DFT results

LiYTe2 [No. 141] was studied in PET-OMat-S (machine-learned potential), where its E_f equals -1.30 eV/atom.